[DFT-r2SCAN] lithium nickel silicide Li2NiSi2 (space group I41/amd, No. 141), temperature: 300: τ_4ph⁻¹/τ_tot⁻¹ for heat-carrying modes (r2SCAN-BTE, T = 300 K) = 3.8 %, cutoff MFP giving half of the total lattice thermal conductivity at 300 K by the BTE with the r2SCAN meta-GGA = 30.4 nm
[r2SCAN+rVV10] Y4BiTe4 (space group P-3m1): density = 6.09 g/cm3, energy relative to the most stable decomposition products = 64 meV/atom, cohesive energy (E_coh) = 4.83 eV atom⁻¹, DOS(EF) = 0.18 per eV per atom
[DFT-r2SCAN] iron nitride Fe4N (space group I4/mmm, No. 139), (101) surface plane: electron work function = 3.67 eV
[r2SCAN+rVV10] α-MgCl2 (space group R-3m, No. 166): shear elastic modulus = 14 GPa, modulus of elasticity = 35 GPa
[DFT-HSE06] TaNbSiTe4 (space group P21/c, No. 14): computed band gap Eg = 0.24 eV
[DFT-r2SCAN] intermetallic Ni3Ga2Al (space group P-6m2, No. 187): magnetization M = 0.00 μ_B/atom
[r2SCAN+rVV10] Y4BiSe3 (space group Pm-3m): magnetization M = 0.00 μ_B/atom
[DFT-r2SCAN] K6MgCl8 (space group P63/mmc): density = 1.90 g/cm3, energy relative to the most stable decomposition products = 21 meV/atom, cohesive energy (E_coh) = 3.35 eV atom⁻¹
[r2SCAN+rVV10] VSi2N4 (space group P63/mmc), (0001) surface: surface energy per unit area = 0.22 J m⁻²
[Boltzmann equation in r2SCAN+rVV10] zinc beryllium sulfide ZnBeS2 (space group I-42d, No. 122), temperature: 300: Tr(κL)/3 at 300 K from DFT (r2SCAN) and the Boltzmann transport equation = 22.38 W/(m K), smallest principal value of the lattice thermal conductivity tensor at 300 K from r²SCAN with van der Waals interactions = 22 W/(m K), max-to-min anisotropy ratio of the phonon thermal conductivity at 300 K from r²SCAN BTE calculations = 1.02, average phonon broadening relative to mode frequency at 300 K from the BTE with the r2SCAN functional = 0.60 %, coherence fraction κC/(κP + κC) at 300 K from r2SCAN BTE calculations = 0.56 %
[DFT-HSE06] wurtzite GaN (space group P63mc), temperature: 300: lattice thermal conductivity along the c axis at 300 K (BTE, HSE06) = 231.85 W/(m K), HSE06 isotope effect P = κ_pure/κ_nat − 1 on the lattice thermal conductivity at 300 K = 35.6 % [experimental value: thermal conductivity = 2 W/(cm K) (single crystal, 1e+18 carriers per cm³, along c, 298 K, n-type, laser flash)]
[DFT-HSE06] cesium barium antimonide CsBaSb (space group P4/nmm, No. 129): computed direct band gap = 1.58 eV, computed band gap including spin-orbit coupling = 1.47 eV
[DFT-r2SCAN] mercury beryllium telluride HgBe2Te3 (space group Imm2, No. 44), (310) surface plane: surface energy per unit area = 0.41 J m⁻²
[DFT-PBEsol] scandium oxide Sc3O4 (space group Fd-3m, No. 227): cell volume per atom = 12.2 Å³/atom
[r2SCAN+rVV10] potassium palladium platinum selenide K2Pd3PtSe6 (space group P-3m1, No. 164): computed band gap Eg = 1.35 eV
[DFT-r2SCAN] intermetallic Cs2PtSn12 (space group Fm-3, No. 202): density = 4.51 g/cm3, energy relative to the most stable decomposition products = 169 meV/atom, cohesive energy (E_coh) = 3.13 eV atom⁻¹